{"compound": "decomposition of adsorbed Al(CH2CHCH2)(C2H5)2 to adsorbed Al(C2H5)2 and adsorbed CH2CHCH2 on Al/Ir-terminated IrAl(110)", "method": "rev-vdW-DF2", "remark": "this method puts whole depositions too far uphill", "reaction energy (each species adsorbed separately) [eV]": -0.44}
{"compound": "H-terminated Si0.5Ge0.5(100)-(2×1) with one H per dimer atom", "system": "etch step (*Ge)2(*SiH)GeH + O(g) → (*Ge)2(*SiH)Ge• + OH(g) (O• taking H), A_cell = 1.22 nm²", "method": "rev-vdW-DF2//r2SCAN+rVV10", "remark": "not checked against measurements; one random arrangement of the alloy; other bonds change too", "reaction energy (from the separated reactants to the separated products) [eV]": -1.62}
{"compound": "the reaction Al(CH3CH(CH2)CH3)(N(CH3)2)* → Al(N(CH3)2)* + CH3CH(CH2)CH3* on Al-terminated Al3Ta(110)", "method": "optB88-vdW//rev-vdW-DF2", "remark": "this method puts whole depositions too far uphill", "reaction energy (each species adsorbed separately) [eV]": 0.83}
{"compound": "the reaction Mo(HCl)(NH2)Cl2* → Mo(NH2)Cl2* + HCl* on Mo/N-terminated β-Mo2N(001)", "method": "r2SCAN+rVV10//rev-vdW-DF2", "remark": "this method puts whole depositions too far uphill", "reaction energy (each species adsorbed separately) [eV]": 0.10}
{"compound": "reaction Al(C2H5)(acac)* → Al(C2H5)* + acac* on Al-terminated RuAl(100)", "system": "acac: acetylacetonate", "method": "r2SCAN+rVV10//rev-vdW-DF2", "remark": "this method puts whole depositions too far uphill", "reaction energy (each species adsorbed separately) [eV]": 2.37}
{"compound": "the reaction SiH3Br* → SiH2Br* + H* on Si-terminated Mo3Si(110)", "method": "optB88-vdW//rev-vdW-DF2", "remark": "not checked against measurements", "reaction energy (each species adsorbed separately) [eV]": 0.24}
{"compound": "the reaction CH2CHCHCHO* → CH2CHCHCO* + H* on Rh(111)", "method": "RPBE//rev-vdW-DF2", "remark": "not checked against measurements", "reaction energy (each species adsorbed separately) [eV]": -0.24}
{"compound": "the reaction CH3CH2OH* → CH3CHOH* + H* on Mo(110) precovered with 1.8 CH2CHCHCH2 per nm²", "system": "1.12 nm² cell", "method": "rev-vdW-DF2", "remark": "not checked against measurements", "reaction energy (each species adsorbed separately) [eV]": -0.45}
{"compound": "surface reaction Pt(CH3)2(CO)(a) → Pt(CH3)2(a) + CO(a) over Si-terminated PtSi(011) (axes b < a < c)", "method": "rev-vdW-DF2", "remark": "this method puts whole depositions too far uphill; a pose with a barely broken bond is lower", "reaction energy (each species adsorbed separately) [eV]": 0.01}
{"compound": "the reaction SiHBr* → SiH* + Br* on Si-terminated TaSi2(10-12)", "method": "RPBE//rev-vdW-DF2", "remark": "not checked against measurements; the surface itself rearranges", "reaction energy (each species adsorbed separately) [eV]": -0.32}
{"compound": "clean Ru(0001)", "system": "reaction HfCp(NMe2)3 → C11H22HfN3* + H* (by C-H scission; HfCp(NMe2)3 = (cyclopentadienyl)tris(dimethylamido)hafnium) at a full inhibitor layer of methanesulfonic acid (bound by MeSO3H → CH3SO3* + ½ H2; 5.7 per nm²), less one molecule per cell,, in-plane cell area 1.57 nm²", "method": "r2SCAN+rVV10", "remark": "not checked against measurements; a product has no bond to the surface, and might desorb; the inhibitors move aside, over an unknown barrier", "reaction energy (from the separated reactants to the adsorbed products) [eV]": -0.66}
{"compound": "clean W(110)", "system": "reaction [C4H7O]* + Mo(PhEt)2 → [C4H7O]Mo(PhEt)* + PhEt (Mo(PhEt)2 = bis(ethylbenzene)molybdenum) at a full inhibitor layer of butanal (bound by butanal → C4H7O* + ½ H2; 4.0 per nm²), less one molecule per cell,, in-plane cell area 1.48 nm²", "method": "r2SCAN+rVV10", "remark": "not checked against measurements", "reaction energy (from the separated reactants to the separated products) [eV]": -1.02}
{"compound": "loss of one H atom from adsorbed C2H5 to the Al/Co-terminated CoAl(110) surface, leaving CH3CH* and H*", "method": "optB88-vdW//rev-vdW-DF2", "remark": "not checked against measurements", "reaction energy (each species adsorbed separately) [eV]": -0.34}
{"compound": "amorphous SiO2 surface bearing 4.1 OH groups per nm²", "system": "reaction [CO2]H* + RuO4 → [CO2]ORuO2(OH)* at a full inhibitor layer of HCOOH (bound by HCOOH + OH* → CHO2* + H2O; 4.1 per nm²), in-plane cell area 1.45 nm²", "method": "HSE06-D3(BJ)//r2SCAN+rVV10", "remark": "not checked against measurements; one patch of a glass that a learned potential made; the slab has a lower form", "reaction energy (from the separated reactants to the adsorbed products) [eV]": -3.20}
{"compound": "otherwise H-terminated Ge(001)-2×1 with −1.5% in-plane strain", "system": "reaction Cl* + H* → HCl(g) (recombinative desorption) at the two atoms of one dimer (Ge-Cl and Ge-H), in-plane supercell area 2.48 nm²", "method": "r2SCAN+rVV10", "remark": "not checked against measurements", "reaction energy (to the separated products) [eV]": 2.11, "reaction energy (to the adsorbed products, before desorption) [eV]": 1.79, "desorption energy of the gaseous product [eV]": 0.32}
{"compound": "BN(C(CH3)(NCH3))(CH3)* + H* formation from BHN(C(CH3)(NCH3))(CH3)* on a (111)-oriented Ir surface", "method": "r2SCAN+rVV10//rev-vdW-DF2", "remark": "not checked against measurements", "reaction energy (each species adsorbed separately) [eV]": -0.61}
{"compound": "amorphous HfO2 surface bearing 6.7 OH groups per nm²", "system": "reaction O-H* + HfCp(NMe2)3 → O-Hf(C5H5)(NMe2)2* + HNMe2 (HfCp(NMe2)3 = (cyclopentadienyl)tris(dimethylamido)hafnium) at a full inhibitor layer of ethanol (bound by EtOH + OH* → C2H5O* + H2O; 5.9 per nm²), in-plane cell area 1.19 nm²", "method": "optB88-vdW//r2SCAN+rVV10", "remark": "not checked against measurements; a surface atom is drawn up, over an unknown barrier; one patch of a glass that a learned potential made", "reaction energy (from the separated reactants to the adsorbed products) [eV]": 0.86, "reaction energy (from the separated reactants to the separated products) [eV]": 0.47}
{"compound": "SiCl2I2(ads) → SiClI2(ads) + Cl(ads) on C54-TiSi2(131) (Si/Ti termination, a < b < c)", "method": "rev-vdW-DF2", "remark": "not checked against measurements; an adsorbate has partly split", "reaction energy (each species adsorbed separately) [eV]": -1.31}
{"compound": "surface step NiCl* + H* → Ni* + HCl* over Si-terminated NiSi2(111)", "method": "optB88-vdW//rev-vdW-DF2", "remark": "this method puts whole depositions too far uphill", "reaction energy (each species adsorbed separately) [eV]": 1.20}
{"compound": "clean Co(0001)", "system": "reaction CoCp2 → C10H9Co* + H* (by C-H scission; CoCp2 = bis(cyclopentadienyl)cobalt), in-plane cell area 0.84 nm²", "method": "r2SCAN+rVV10", "remark": "not checked against measurements", "reaction energy (from the separated reactants to the adsorbed products) [eV]": -1.85}
{"compound": "clean TiN(100)", "system": "etch step HF(g) → F (on 1 Ti) + H (on 1 N) (HF splitting its H-F bond, starting over Ti and N), 1.16 nm² slab cell", "method": "r2SCAN+rVV10", "remark": "not checked against measurements", "reaction energy (from the separated reactants to the product) [eV]": -1.30}
{"compound": "reaction cyclo[CH2CH2CH2CH2CH2]* → cyclo[CH2CH2CH2CH2CH]* + H* on N-terminated ε-TaN(10-11)", "method": "r2SCAN+rVV10//rev-vdW-DF2", "remark": "not checked against measurements", "reaction energy (each species adsorbed separately) [eV]": -1.17}
{"compound": "Al(C2H5)2I* → Al(C2H5)2* + I* on the Al-terminated θ-CuAl2(001) surface", "method": "optB88-vdW//rev-vdW-DF2", "remark": "this method puts whole depositions too far uphill", "reaction energy (each species adsorbed separately) [eV]": 0.30}
{"compound": "reaction cyclo[CH2CH2CHCHCH]* → CpH* + H* on Si-terminated IrSi(011) (axes b < a < c)", "method": "optB88-vdW//rev-vdW-DF2", "remark": "not checked against measurements", "reaction energy (each species adsorbed separately) [eV]": 0.19}